{"formula": "amorphous oxide with a metal composition of In:Ga:Zn = 10:1:1", "case": "O atom (neighbours In at 2.11 Å (which has 6 O), In at 2.12 Å (6 O), In at 2.14 Å (5 O), In at 2.32 Å (6 O); 3.54 Å from the defect) at an O vacancy (charge +2; the missing O was bonded to 3 In; nearest metals In at 1.9 Å, In at 2.2 Å, In at 2.6 Å, In at 3.5 Å and In at 3.7 Å)", "xc": "r2SCAN with a full core hole", "remark": "such values missed their lab check; a learned potential made the glass; the structure isn't a minimum in HSE06; includes a lasting rearrangement of the glass", "change in oxygen K-edge X-ray absorption onset energy from that of the same atom without the defect [eV]": 0.07, "O K-edge absorption centroid shift relative to the same atom without the defect [eV]": -0.23}
{"formula": "ScF3(100) at its sixfold site", "case": "reaction Sc(acac)2* + F* + Sn(acac)2(g) → Sc(acac)3* + SnF(acac)(g) at a top Sc atom (originally bonded to 6 F), 1.62 nm² cell", "xc": "r2SCAN+rVV10", "remark": "not checked against measurements; a state may be metastable; crowded by its periodic images", "energy of reaction for ligand uptake [eV]": 0.82}
{"formula": "amorphous SiO2 with 4.1 OH per nm²", "case": "reaction Ru(acac)2(CO)2 → Ru(acac)2(CO)* + CO (Ru(acac)2(CO)2 = bis(acetylacetonato)dicarbonylruthenium) at a full inhibitor layer of bis(dimethylamino)dimethylsilane (bound by SiMe2(NMe2)2 + H* → SiC4H12N* + C2H7N; 2.1 per nm²), 1.45 nm² cell", "xc": "r2SCAN+rVV10", "remark": "one patch of a glass that a learned potential made; the slab has a lower form", "d(Ru–O) of the reacting pair at the TS [Å]": 3.54, "d(Ru–C) of the reacting pair at the TS [Å]": 2.99}
{"formula": "TiAl", "sg": "P4/mmm", "case": "freestanding NW (wire axis ∥ [001], D = 0.45 nm), indices of the four-atom cell, 4 atoms per repeat, as Al2Ti2", "xc": "DFT (r2SCAN)", "remark": "magnetic here, unlike the bulk, perhaps spuriously", "density of states at the Fermi level [states/(eV atom)]": 0.420}
{"formula": "amorphous GaZnO_x (Ga/Zn = 1/2)", "case": "24 Ga atoms, no defects, quench #2", "xc": "DFT (r2SCAN)", "remark": "not checked against measurements; a learned potential made the glass", "width (standard deviation) of the distribution of initial-state 1s shifts over gallium atoms [eV]": 0.32, "lowest initial-state Ga 1s BE shift relative to the site average [eV]": -0.63, "highest Ga 1s binding energy shift from the atoms' average in the initial-state approximation [eV]": 0.58}
{"formula": "amorphous InZnO_x (In/Zn = 1/1)", "case": "O atom (of a hydroxyl; neighbours In at 2.20 Å (which has 4 O), In at 2.24 Å (6 O), In at 2.27 Å (5 O); H at 1.007 Å; 1.01 Å from the defect) at interstitial H (charge -1; as a hydroxyl; nearest metals Zn at 2.3 Å, In at 2.5 Å, In at 2.6 Å, In at 2.8 Å and In at 2.8 Å)", "xc": "LAK ΔSCF on r2SCAN geometries", "remark": "a learned potential made the glass; metals trap two of the electrons, and in HSE06 such forms are almost never as stable as charge +1; includes a lasting rearrangement of the glass; without the cell's charged background, about 0.2 eV higher per unit of positive charge", "O 1s XPS binding energy shift vs. the mean over O atoms in the defect-free film [eV]": 1.22}
{"formula": "(110) surface of CsCl-type IrAl after random deposition of 7.9 O atoms per nm² and annealing", "case": "mean of 2 realizations, slab cross-section 101 Å²", "xc": "PBEsol + Boltzmann transport", "remark": "the same calculation in r2SCAN missed its lab check on pure metals; a wider cell would probably scatter more", "1 - p (0 for a specular surface)": 0.442, "resistivity increase due to surface scattering times film thickness, per surface, for thick films, averaged over the direction of current flow [μΩ cm nm]": 18.06, "(ρ − ρ_bulk)·d per surface of a thick film, current parallel to [001] [μΩ cm nm]": 12.54, "(ρ − ρ_bulk)·d per surface of a thick film, current parallel to [1-10] [μΩ cm nm]": 23.40}
{"formula": "surface reaction MoCl4(ads) + H(ads) → MoCl3(ads) + HCl(ads) on Mo(110) bearing 10.7 preadsorbed H per nm²", "case": "cell cross-section 1.12 nm^2", "xc": "r2SCAN+rVV10//rev-vdW-DF2", "remark": "the same calculation in rev-vdW-DF2 missed its lab check on clean surfaces' barriers; it may split as it lands; the barrier may be too high, as the path starts above the reactants' lowest state; only an estimate, as no saddle converged", "transition-state energy relative to the separately adsorbed reactants [eV]": 2.86}
{"formula": "sapphire (Al2O3)", "case": "native Al interstitial, charge-state-specific ground-state geometry", "xc": "DD-r2SCAN", "remark": "not checked against measurements", "lowest principal value of the elastic dipole tensor for q = +3, E_F = E_VBM (positive = expansive) [eV]": 5.2, "middle of the three eigenvalues of the elastic dipole P, charge state q = +3, Fermi level pinned at the VBM, P > 0 for expansion [eV]": 5.2, "largest principal elastic dipole component, q = +3, Fermi level referenced to and set at the VBM (positive sign for lattice dilation) [eV]": 50.9}
{"formula": "neutral Cr atom interacting with a neutral Xe atom in vacuum", "case": "lowest-energy state found, ratio of the interatomic potential to the unscreened nuclear repulsion", "xc": "scalar-relativistic r2SCAN", "remark": "not checked against measurements", "ratio of the interatomic potential to the unscreened nuclear Coulomb repulsion at 0.7 Å": 0.0245, "ratio of the interatomic potential to the unscreened nuclear Coulomb repulsion at 0.8 Å": 0.0176, "ratio of the interatomic potential to the unscreened nuclear Coulomb repulsion at 0.9 Å": 0.0130, "ratio of the interatomic potential to the unscreened nuclear Coulomb repulsion at 1 Å": 0.00953, "ratio of the interatomic potential to the unscreened nuclear Coulomb repulsion at 1.1 Å": 0.00691, "ratio of the interatomic potential to the unscreened nuclear Coulomb repulsion at 1.2 Å": 0.00510}
{"formula": "decomposition of surface-bound H2 to 2 surface-bound hydrogen atoms on Ir(111) already carrying 13.6 F per nm²", "case": "cell cross-section 1.03 nm^2", "xc": "rev-vdW-DF2", "remark": "this method missed its lab check on clean surfaces' barriers", "reaction barrier measured from the adsorbed reactant [eV]": 0.28, "reverse activation barrier from the separately adsorbed products [eV]": 0.34, "apparent activation energy relative to the gas-phase reactant [eV]": -0.57}
{"formula": "gas-phase reaction AsH2(OiPr) → AsH2(OH) + propene", "xc": "transition-state theory on r2SCAN-D4//PBE0-D3(BJ)", "remark": "not checked against measurements", "log10 of the high-pressure-limit unimolecular rate constant k∞ in s⁻¹ at 200 °C": -11.0, "log10 of the high-pressure-limit unimolecular rate constant k∞ in s⁻¹ at 300 °C": -6.7, "log10 of the high-pressure-limit unimolecular rate constant k∞ in s⁻¹ at 400 °C": -3.6}